DFT results

Compound & Symmetry & Method & Result \\
\hline
CaC6 & P63/mmc & DFT-r2SCAN & interband part of Im ε(ω) at a photon energy of 0.5 eV 20; interband part of Im ε(ω) at a photon energy of 0.75 eV 6.9; interband part of Im ε(ω) at a photon energy of 1 eV 3.5; interband part of Im ε(ω) at a photon energy of 1.25 eV 2.6; interband part of Im ε(ω) at a photon energy of 1.5 eV 2.1; interband part of Im ε(ω) at a photon energy of 2 eV 2.0 \\
TaNbC & C2/m & DFT-r2SCAN & interband part of Im ε(ω) at a photon energy of 3 eV 16; interband part of Im ε(ω) at a photon energy of 5 eV 13 \\
ZrTaIr6 & P4/mmm & DFT-r2SCAN & interband part of Im ε(ω) at a photon energy of 3 eV 30; interband part of Im ε(ω) at a photon energy of 5 eV 13 \\
SbTeSe & C2/m & r2SCAN+rVV10 & interband part of Im ε(ω) at a photon energy of 3 eV 26; interband part of Im ε(ω) at a photon energy of 5 eV 4.6 \\
LaNiCuZn & R3m & DFT-r2SCAN & interband part of Im ε(ω) at a photon energy of 0.5 eV 61; interband part of Im ε(ω) at a photon energy of 0.75 eV 37; interband part of Im ε(ω) at a photon energy of 1 eV 33; interband part of Im ε(ω) at a photon energy of 1.25 eV 21; interband part of Im ε(ω) at a photon energy of 1.5 eV 24; interband part of Im ε(ω) at a photon energy of 2 eV 16 \\
Zr6TiAs2 & P-62m & DFT-r2SCAN & interband part of Im ε(ω) at a photon energy of 0.5 eV 68; interband part of Im ε(ω) at a photon energy of 0.75 eV 65; interband part of Im ε(ω) at a photon energy of 1 eV 53; interband part of Im ε(ω) at a photon energy of 1.25 eV 36; interband part of Im ε(ω) at a photon energy of 1.5 eV 34; interband part of Im ε(ω) at a photon energy of 2 eV 26 \\
Ba4CaMg3 & Pmmm & DFT-r2SCAN & interband part of Im ε(ω) at a photon energy of 0.5 eV 60; interband part of Im ε(ω) at a photon energy of 0.75 eV 38; interband part of Im ε(ω) at a photon energy of 1 eV 26; interband part of Im ε(ω) at a photon energy of 1.25 eV 16; interband part of Im ε(ω) at a photon energy of 1.5 eV 12; interband part of Im ε(ω) at a photon energy of 2 eV 7.6 \\
SrCrNiAs2 & I-4m2 & DFT-r2SCAN & interband part of Im ε(ω) at a photon energy of 3 eV 9.6; interband part of Im ε(ω) at a photon energy of 5 eV 7.2 \\